- PtSiS₃ (space group C2/m): r2SCAN+rVV10 mean distance from Pt to its 4 nearest neighbours 2.323 Å